Calculated properties

r²SCAN0 run on La5AgS8 (space group I-4), -0.8% biaxial strain in the (100) plane finished: computed smallest direct gap = 3.728 eV